{"formula": "monoclinic hafnium oxide", "sg": "P21/c", "case": "complex formed by a S-on-O substitution and an Y-on-Hf substitution (S(O)–Y(Hf)), charge 0, spin 1/2, on the O site with 3 Hf at a mean 2.08 Å, about C1 symmetry, nucleus: O with 3 Hf at 2.08 to 2.15 Å, 2.56 Å from the atom with the most spin", "xc": "r2SCAN on HSE06 geometries", "remark": "this charge is never the stable one", "quadrupole coupling eQVzz/h of ¹⁷O [MHz]": -1.23, "net spin on the atom (in its Voronoi cell) [electrons]": 0.037}
{"formula": "uncovered, distorted (100) face of TaN in its cubic phase", "case": "surface Ta atom (bonded to 5 N, and to O of the adsorbate; 0.3 Å below the adsorbate-free surface's top heavy atom) beside reacted MoOCl4 (split into Cl4Mo (on N and Ta) and O (on Ta)), coverage 0.65 per nm²", "xc": "RPBE ΔSCF on r2SCAN+rVV10 geometries", "remark": "its lab check passed, but had no case like this; the thin slab distorts; the surface is metastable, as it has a lower form; the slab is probably too thin, so it may be 0.4 eV off; other products may be lower", "core-level Ta 4f7/2 binding-energy shift (relative to the substrate's own line) [eV]": 0.68}
{"formula": "gaseous PCl2(SMe)", "case": "name: dichloro(methanethiolato)phosphine", "xc": "binary-encounter-Bethe (BEB) theory on Hartree-Fock orbitals with an ωB97M-V threshold", "remark": "this method missed its lab check", "peak total electron-impact ionization cross section [Å²]": 15.7}
{"formula": "HF2⁻ attack cleaving the Si–O bond of Si(CH3)2–O in the cyclic cluster Si(CH3)2O(SiH2O)3 modelling a low-k organosilicate, in aqueous solution", "case": "3 further explicit waters, etchant at 1 mol/L, associative path", "xc": "ωB97M-V/SMD//B3LYP-D4", "remark": "this method missed its lab check", "gas-phase electronic part of the Gibbs energy barrier at 25 °C [kJ/mol]": -34.2, "continuum solvation part of the Gibbs energy barrier at 25 °C [kJ/mol]": 38.4, "zero-point part of the Gibbs energy barrier at 25 °C [kJ/mol]": 9.6, "thermal enthalpy part of the Gibbs energy barrier at 25 °C [kJ/mol]": -0.8, "entropic (-TΔS) part of the Gibbs energy barrier at 25 °C [kJ/mol]": 58.1}
{"formula": "reaction SiH3CH3* → CH3* + SiH3* on Ni/Si-terminated NiSi(111) precovered with 1.9 dmap per nm²", "case": "1.54 nm² cell, dmap: 1-dimethylamino-2-propoxide", "xc": "RPBE//rev-vdW-DF2", "remark": "not checked against measurements; an adsorbed state may be short-lived; the layer has a lower arrangement that the search missed", "reaction energy (each species adsorbed separately) [eV]": -1.17}
{"formula": "cubic ordered Mg0.125Zn0.875Se", "sg": "F-43m", "case": "Ca-on-Mg substitution (Ca(Mg)), an ordered alloy, with the pure elements as reservoirs", "xc": "rev-vdW-DF2 with HSE06 band edges", "remark": "not checked against measurements", "formation energy with Fermi level in mid gap [eV]": -0.26, "most stable charge with Fermi level in mid gap [e]": 0.00}
{"formula": "lone Pb atom on a free-standing 1H-MoS2 sheet, one layer thick, with Re substituting for one Mo", "xc": "HSE06+rVV10 on r2SCAN+rVV10 geometries", "remark": "the same calculation in r2SCAN+rVV10 missed its lab check", "binding energy (at its deepest site, against the free atom, positive if bound) [eV]": 1.13, "energy relative to the free atom (at the transition state for passing through) [eV]": 4.30, "energy relative to an adatom on the pristine sheet (at its deepest site) [eV]": -0.03, "energy relative to an adatom on the pristine sheet (at the transition state for passing through) [eV]": 5.41}
{"formula": "CoAl", "sg": "Pm-3m", "case": "free-standing 1.84 nm thick (100) film, 13 atomic layers, both faces Al-terminated, 300 K, current along [010], by projection on atomic spheres", "xc": "PBEsol", "share of the ballistic conductance (layer 5 from the top, Al) [%]": 0.6}
{"formula": "amorphous Ga-Zn oxide (Ga:Zn = 2:1)", "case": "Ga atom (bonded to 5 O; to 4 O without the defect; 2.87 Å from the defect) at interstitial H (charge -1; as H on metal; nearest metals Zn at 1.6 Å, Ga at 1.9 Å, Ga at 2.9 Å, Ga at 2.9 Å and Ga at 3.0 Å)", "xc": "LAK on r2SCAN geometries", "remark": "such values missed their lab check; a learned potential made the glass; usually not the lowest form at this charge", "quadrupole coupling C_Q of ⁷¹Ga [MHz]": 11.6}
{"formula": "gas-phase silyl group transfer between RuCl4 and SiHCl3 producing Ru(SiCl3)Cl3 and HCl", "xc": "ωB97X-D3(BJ)", "remark": "a ground state's spin is unsure", "activation entropy at 298 K and 1 bar (from separated reactants, singlet path) [J/(mol K)]": -169.4, "zero-point contribution to the activation enthalpy (from separated reactants, singlet path) [kJ/mol]": -1.4}
{"formula": "surface-hydroxylated α-Al2O3(0001) with bridge-bonded OH at an areal density of 15.3 nm⁻²", "case": "band of the Al-O stretch of OH bonded to two Al and Ru (one mode per cell) at the reacting site after the step Ru(chd)(CO)3 → Ru(chd)(CO)2* + CO (chd = 1,3-cyclohexadiene), 1.4 nm² cell", "xc": "PBEsol", "remark": "not checked against measurements; the product may have lower forms; less sure, as it couples to atoms that were held", "infrared intensity (per cell, field normal to the surface) [km/mol]": 4.1}
{"formula": "reaction Ru(cymene)(tmm)* → Ru(cyclo[C(C(CH3)2)CHCHC(CH3)CHCH])(tmm)* + H* on Ru(0001) precovered with 7.5 CO per nm²", "case": "1.59 nm² cell, cymene: p-cymene, tmm: trimethylenemethane", "xc": "harmonic transition-state theory on rev-vdW-DF2", "remark": "this method missed its lab check on clean surfaces' barriers; the barrier may be far too high, as the path may not begin at the reactant's lowest pose; any barrier to entering the layer is left out; may be too fast, as any rise to the separated fragments isn't counted", "log10 of the reaction probability per collision from the gas (300 °C, if the layer doesn't block it)": 0.0}
{"formula": "amorphous In-Ga oxide (In:Ga = 1:5)", "case": "O atom (bonded to 1 In and 3 Ga; to 3 Ga without the defect; 2.93 Å from the defect) at an O vacancy holding two H (charge 0; as two H on metals; the missing O was bonded to 3 Ga; nearest metals Ga at 1.9 Å, Ga at 1.9 Å, Ga at 2.1 Å, Ga at 3.1 Å and Ga at 3.6 Å)", "xc": "r2SCAN", "remark": "not checked against measurements; a learned potential made the glass; with the core hole its sign may differ", "initial-state O 1s binding-energy shift (relative to its element's mean in the defect-free film) [eV]": 0.22, "initial-state O 1s binding-energy shift (relative to the same atom without the defect) [eV]": 0.14}
{"formula": "cubic HfN (hafnium nitride)", "sg": "Fm-3m", "case": "W_Hf at the (111) CTB with a cation twin plane", "xc": "PBEsol on r2SCAN geometries", "remark": "not checked against measurements; the reference site may not be converged", "segregation energy (on the site nearest the fault plane, negative if bound) [eV]": 0.057, "segregation energy (on the lowest site near the fault, negative if bound) [eV]": 0.057}
{"formula": "diamond (carbon)", "case": "complex formed by Be on a lattice site and O on a lattice site (Be(C)–O(C)), in its lowest form at each charge", "xc": "DD-r2SCAN", "transition level above valence band (-1/-2) [eV]": 4.82, "pressure coefficient of the transition level's height above the valence band (-1/-2) [meV/GPa]": 4, "pressure coefficient of the transition level's depth below the conduction band (-1/-2) [meV/GPa]": 1}
{"formula": "Pt solute atom at the Σ3 (112) symmetric tilt grain boundary about [1-10] in fcc Rh", "case": "substituting on the most open Rh site, one solute atom per 0.71 nm²", "xc": "r2SCAN", "remark": "this method missed its lab check", "segregation energy from a substitutional site in bulk Rh (negative if bound) [eV]": -0.11}
{"formula": "1L MgBr2 on 1L SnSe2 with parallel alignment and AbC-AbC stacking order", "case": "sites lettered from the bottom, anions in capitals, strained to a common lattice", "xc": "HSE06 on r2SCAN+rVV10 geometries", "remark": "not checked against measurements", "valence band maximum relative to the vacuum above (at 0.25 of the way from Γ to M) [eV]": -6.446, "share of the valence band maximum on layer 1 from the bottom [%]": 100, "share of the valence band maximum on layer 2 from the bottom [%]": 0.00, "conduction band minimum relative to the vacuum above (at M) [eV]": -4.959, "share of the conduction band minimum on layer 1 from the bottom [%]": 99, "share of the conduction band minimum on layer 2 from the bottom [%]": 1}
{"formula": "Co at the coincidence interface of Ir(111) with bcc Ta(110)", "case": "one solute atom per 0.77 nm², matched at 6:5 surface cells, rotated by 19.5°, Ta strained by 0.8% and -1.3%", "xc": "r2SCAN", "remark": "not checked against measurements; an idealized interface, with no sites tried inside the Ta; the conductor would break within itself first", "free-surface segregation energy from a substitutional site in bulk Ir (negative if bound) (solute on the Ta fracture surface) [eV]": 0.15}
{"formula": "hydroxylated hexagonal La2O3(0001), with 10.0 OH per nm²", "case": "reaction O-H* + TaCl5 → O-TaCl4* + HCl (first ligand exchange), 1.20 nm² cell", "xc": "r2SCAN+rVV10", "remark": "not checked against measurements", "reaction energy (from the separated reactants to the separated products) [eV]": -2.22, "reaction energy (from the separated reactants to the adsorbed products, before desorption) [eV]": -2.54, "desorption energy of the gaseous product [eV]": 0.32}
{"formula": "InP(110) slab, initially bare, with Br surface coverage of 12.2 atoms per square nanometre", "case": "reaction HBr(g) → Br(surface) + 1/2 H2(g), 1.47 nm² cell", "xc": "HSE06//r2SCAN+rVV10", "remark": "r2SCAN+rVV10 missed its lab check on metals; a rebuilt layer, which a real surface needn't reach", "mean reaction energy (from zero up to this coverage) [eV]": -0.62}
{"formula": "gaseous SiF2ClI", "case": "name: chlorodifluoroiodosilane", "xc": "G0W0@ωB97X-D3(BJ)//ωB97X-D3(BJ)", "binding energy of occupied level 7 (counted from the highest, with levels of like energy grouped) [eV]": 16.5, "binding energy of occupied level 8 (counted from the highest, with levels of like energy grouped) [eV]": 17.4, "binding energy of occupied level 9 (counted from the highest, with levels of like energy grouped) [eV]": 18.3, "binding energy of occupied level 10 (counted from the highest, with levels of like energy grouped) [eV]": 19.9}
{"formula": "bare Cu(111)", "case": "surface Cu atom (bonded to 9 Cu, and to Al of the adsorbate; level with the adsorbate-free surface's top heavy atom; Cu-Cu 2.47 to 2.57 Å, Cu-adsorbate Al 2.83 Å) beside the adsorbed product of the step AlMe3 → AlMe2* + Me*, coverage 1.14 per nm²", "xc": "PBEsol ΔSCF on r2SCAN+rVV10 geometries", "remark": "its lab check passed, but had no case like this; the product may have lower forms", "core-level Cu 2p3/2 binding energy (from the Fermi level, calibrated to one measured line) [eV]": 932.62, "core-level Cu 2p3/2 binding-energy shift (relative to the substrate's own line) [eV]": -0.20}
{"formula": "tungstenite (tungsten disulfide)", "sg": "P63/mmc", "case": "Mo in an interstitial position (Mo(i))", "xc": "DD-RSH-CAM", "remark": "a lower state may be missing; this method missed its lab check on levels", "zero phonon line (electron capture at charge +2) [eV]": 1.16, "relaxation energy (electron capture at charge +2) [eV]": 0.07, "emission peak if radiative (electron capture at charge +2) [eV]": 1.08, "emission width at 300 K (electron capture at charge +2) [eV]": 0.14}
{"formula": "gaseous IrH(acac)(SH)(CO)2", "case": "acac: acetylacetonate", "xc": "ωB97X-D3(BJ)", "dipole moment [D]": 3.90}